DFT results

GGA-PBEsol gives CoAu2SnIn in P3m1 (AFM stacking of FM (0001) layers) a D_calc of 12.19 g/cc and a mean nearest-neighbour (NN) spacing of 2.658 Å. GGA-PBEsol predicts that Pu2Pt2In in P4/mbm (remark: not the ground state) has a D_calc of 15.33 g/cc, a mean nearest-neighbour (NN) spacing of 2.853 Å, an a-axis length of 7.595 Å, a c lattice constant of 3.730 Å and a mean distance d_avg of the 4 nearest atoms from the In site of 2.968 Å. GGA-PBEsol predicts that AgAuGa2Te8 in P-1 has a D_calc of 7.817 g/cc, a mean nearest-neighbour (NN) spacing of 2.784 Å, an a-axis length of 6.647 Å, a unit-cell edge length b of 6.689 Å, a c lattice constant of 8.286 Å and a mean distance d_avg of the 6 nearest atoms from the Ga site of 2.831 Å. r²SCAN gives Zr2PdAg3Al2 in P3m1 a D_calc of 7.614 g/cc, a mean nearest-neighbour (NN) spacing of 2.692 Å, an a-axis length of 4.434 Å, a c lattice constant of 8.534 Å and a mean distance d_avg of the 11 nearest atoms from the Ag site of 2.855 Å. GGA-PBEsol predicts that RuIr4Ni in Amm2 has a D_calc of 19.07 g/cc, a mean nearest-neighbour (NN) spacing of 2.636 Å, an a-axis length of 4.302 Å, a unit-cell edge length b of 2.705 Å, a c lattice constant of 13.90 Å and a mean distance d_avg of the 12 nearest atoms from the Ir site of 2.674 Å. r²SCAN gives rocksalt yttrium monoselenide in Fm-3m (uniaxially strained by +0.8% along [001]) a D_calc of 5.798 g/cc, a mean nearest-neighbour (NN) spacing of 2.878 Å, a minimum first-shell distance around Y of 2.878 Å, a longest Y–neighbour distance in the first coordination sphere of 2.903 Å and a mean ε_trans of -0.089 %. HSE gives hawleyite (cadmium sulfide) (uniaxially strained by +1% along [110]) a D_calc of 4.693 g/cc, a mean nearest-neighbour (NN) spacing of 2.550 Å, a minimum first-shell distance around S of 2.550 Å, a longest S–neighbour distance in the first coordination sphere of 2.553 Å and a mean ε_trans of -0.354 %. Measurements on unstrained CdS (cubic, F-43m) find a density of 4.83 g/cm³ (298 K). r²SCAN predicts that CaZrWO6 in P312 has a D_calc of 5.600 g/cc, an a-axis length of 5.348 Å and a c lattice constant of 4.922 Å. r2SCAN+rVV10 gives Al4N2PSb in Cm a D_calc of 3.684 g/cc, a mean nearest-neighbour (NN) spacing of 2.002 Å, an a-axis length of 12.36 Å, a unit-cell edge length b of 3.369 Å, a c lattice constant of 6.386 Å and a conventional-cell β of 101.9 deg. r²SCAN gives InGa2Sb3 in Imm2 a D_calc of 5.551 g/cc, a mean nearest-neighbour (NN) spacing of 2.684 Å, an a-axis length of 4.430 Å, a unit-cell edge length b of 13.30 Å, a c lattice constant of 6.288 Å and a mean distance d_avg of the 4 nearest atoms from the Ga site of 2.669 Å. GGA-PBEsol gives Ca2PbO3 in P-3m1 a D_calc of 6.254 g/cc, a mean nearest-neighbour (NN) spacing of 2.419 Å, an a-axis length of 3.453 Å, a c lattice constant of 8.624 Å and a mean distance d_avg of the 6 nearest atoms from the Pb site of 2.591 Å. r2SCAN+D3(BJ) gives W3VS2Se4Te2 in P3m1 a D_calc of 8.197 g/cc, a mean nearest-neighbour (NN) spacing of 2.539 Å, an a-axis length of 3.321 Å, a c lattice constant of 26.26 Å and a mean distance d_avg of the 6 nearest atoms from the V site of 2.486 Å.